Computed values

## magnesite (MgCO3) (R-3c), +1.5% biaxial strain in the (0001) plane, other dimensions held
PET-OMat-S (machine-learned potential) results
energy relative to the unstrained cell: 4.187 meV/atom
mean in-plane stress, positive in tension: 4.424 GPa